compound & space group & method & average volume per atom [Å3/atom] \\
\hline
tetragonal Mn$_7$As$_3$ & P4 & r2SCAN+rVV10 & 15 \\